Computed values

Q: What does HSE06 + spin-orbit coupling give for RuSbAs (Pmn21)?
A: The ratio of electrical conductivity to relaxation time at 300 K without doping is 1.8e-06 ×10¹⁸ per Ω m s, the ratio of electrical conductivity to relaxation time at 600 K without doping is 0.0073 ×10¹⁸ per Ω m s and the ratio of electrical conductivity to relaxation time at 900 K without doping is 0.16 ×10¹⁸ per Ω m s.

Q: What does r2SCAN with HSE06 band edges give for La at the Ba position in Ba3Al(BO3)3 (R-3) (in the growth environment that most promotes this defect) (remark: further charges may be stable)?
A: The ΔHf (EF = E_VBM + Eg/2) is 0.23 eV.